Task: estimate the r2SCAN meta-GGA result for a Zn atom (bonded to 4 O; 2.40 Å from the defect) at interstitial H (charge -1; as a hydroxyl; nearest metals Zn at 2.4 Å, Zn at 2.4 Å, Zn at 2.5 Å, In at 2.7 Å and Ga at 2.8 Å) in InGaZnO4 in the amorphous state (remark: not checked against measurements; a learned potential made the glass; metals trap two of the electrons, and in HSE06 such forms are almost never as stable as charge +1; includes a lasting rearrangement of the glass; without the cell's charged background, about 0.2 eV higher per unit of positive charge; with the core hole its sign may differ).
Answer: Zn 1s binding energy shift without final-state effects, relative to the Zn average in the defect-free film 0.01 eV and defect-induced initial-state shift in the Zn 1s binding energy of the same atom 0.43 eV